{"formula": "CsRb3TeHI", "sg": "Imm2", "case": "under +4.5% shear between [100] and [010]", "xc": "HSE06", "calculated bandgap energy [eV]": 2.8}
{"formula": "thortveitite (Sc2Si2O7)", "sg": "C2/m", "xc": "r2SCAN", "lowest zone-center optical phonon frequency (negative if imaginary) [cm⁻¹]": 139.3, "one-third of the trace of the high-frequency dielectric tensor": 3.335, "polarization-averaged long-wavelength refractive index": 1.826, "experimental value": "refractive index = 1.785 (at 589 nm, middle principal value)"}
{"formula": "InAl4Sb4As", "sg": "Cm", "xc": "PBEsol", "lowest zone-center optical phonon frequency (negative if imaginary) [cm⁻¹]": 40.79}
{"formula": "Y-Pt-Zn compound Y3PtZn2", "sg": "P-3m1", "xc": "r2SCAN", "crystallographic density D_x [g/cc]": 7.470, "mean NN distance [angstrom]": 3.010, "unit cell dimension a [angstrom]": 4.976, "lattice constant c [angstrom]": 6.143, "first-shell ⟨d⟩ at the Y site [angstrom]": 3.208}
{"formula": "Hf-Pd compound Hf5Pd3", "sg": "P4/mmm", "xc": "HSE06", "bulk modulus [GPa]": 140}
{"formula": "Hf-W-Ga compound HfWGa4", "sg": "F-43m", "xc": "HSE03", "calculated bandgap energy [eV]": 0.0}
{"formula": "fluorite-type PtSn2", "xc": "r2SCAN", "ΔE_f [eV per atom]": -0.4}
{"formula": "orthorhombic lanthanum yttrium oxide", "sg": "Pnma", "case": "pressure: 9 GPa", "xc": "r2SCAN", "longest La–neighbour distance in the first coordination sphere [angstrom]": 2.754, "ΔV/V_0 [%]": -5.419}